Computed values

copper strontium tin selenide (I222); r2SCAN+rVV10; ΔE_hull 80 meV per atom; cohesive energy 3.84 eV atom⁻¹; D_calc 5.41 g/cm3; DFT+SOC formation energy -0.776 eV atom⁻¹